compound	space group	theory	result
Pb₂BaBr₅Cl	Cm	PBEsol	GH 6.91 GPa; E_Hill 18.59 GPa; isotropic Poisson ratio (VRH) 0.345; polycrystalline longitudinal sound velocity 2.369 km s⁻¹; S-wave velocity of the polycrystalline material 1.152 km s⁻¹
AgYSrSeTe₂	Cmcm	SevenNet-0 (machine-learned potential)	GH 15.64 GPa; E_Hill 41.61 GPa; highest Gamma-point phonon wavenumber of the calculated cell 142.3 cm^-1; isotropic Poisson ratio (VRH) 0.331; polycrystalline longitudinal sound velocity 3.248 km s⁻¹; S-wave velocity of the polycrystalline material 1.634 km s⁻¹
GeTe3	P4/mmm	SevenNet-0 (machine-learned potential)	GH 15.32 GPa; E_Hill 41.47 GPa; elastic constant C11 71.84 GPa; elastic constant C12 61.76 GPa; elastic constant C13 9.63 GPa; elastic constant C33 118.2 GPa
In₅N₄As	I4̄m2	PET-OMAD-S (machine-learned potential)	GH 32.41 GPa; E_Hill 88.37 GPa; elastic constant C11 151.0 GPa; elastic constant C12 76.38 GPa; elastic constant C13 95.10 GPa; elastic constant C33 134.4 GPa